Calculated properties

With DFT-LDA, we obtain for a sheet of NbWSe4 (Cm) (1 layer) a DOS near EF (about ±0.2 eV) of 0.614 states/eV per atom. With DFT-LDA, we obtain for the (11-20) surface of rhombohedral CdPbTe2 (R-3m, rhombohedral) (6.7-Å-thick slab) a DOS near EF (about ±0.2 eV) of 0.266 states/eV per atom. Calculations on rhombohedral CoIr (R-3m, rhombohedral) with DFT-LDA yield a DOS near EF (about ±0.2 eV) of 1.333 states/eV per atom, a mean magnitude of the group velocity on the Fermi surface of 4.208 10⁵ m/s, a spin polarization ratio near the Fermi energy of -0.04 % and a maximum atom-resolved spin moment of 0.969 μB. With DFT (PBE), we obtain for Pd a DOS near EF (about ±0.2 eV) of 2.238 states/eV per atom and a mean magnitude of the group velocity on the Fermi surface of 2.803 10⁵ m/s. With rVV10, we obtain for a 2D sheet of monoclinic ordered SnSSe0.5Te0.5 (Cm, monoclinic) (1-layer-thick film) a DOS near EF (about ±0.2 eV) of 0.244 states/eV per atom. Calculations on the (110) surface of tetragonal ordered Sn0.75Si0.25 (I-42d, tetragonal) (11.2-Å-thick slab) with rev-vdW-DF2 yield a DOS near EF (about ±0.2 eV) of 0.385 states/eV per atom. Calculations on the (100) surface of RuAsN (Pmn21) (8.5 Å film) with r2SCAN meta-GGA yield a DOS near EF (about ±0.2 eV) of 0.376 states/eV per atom. With r2SCAN meta-GGA, we obtain for the (0001) surface of Ru (10.7-Å-thick slab) a DOS near EF (about ±0.2 eV) of 1.153 states/eV per atom.